First-principles data

Q: What does HSE06 on r²SCAN geometries give for the metal with the most spin at an O vacancy (charge +1) in amorphous InGaZnO4 of low density (5.53 g/cm³) (remark: not checked against measurements; a learned potential made the glass; this method's Ga and In couplings were 30 to 70% too small in two measured radicals; the isotropic part lacks core polarization; such forms are almost never the stable ones; some sites may ionize in a larger cell)?
A: The isotropic ¹¹⁵In hyperfine coupling (mean over 13 sites where that is In) is 3181 MHz, the A_iso(¹¹⁵In) (min. of 13 sites where that metal is In) is 1635 MHz, the ¹¹⁵In isotropic hyperfine constant A_iso (highest of the 13 sites at which that atom is In) is 5722 MHz, the scatter (1σ) of the isotropic ¹¹⁵In hyperfine coupling (over 13 sites where that is In) is 1460 MHz, the isotropic ¹¹⁵In hyperfine coupling (mean over the 8 sites where it's bonded to 4 O) is 3339 MHz and the isotropic ¹¹⁵In hyperfine coupling (mean over the 4 sites where it's bonded to 5 O) is 2286 MHz.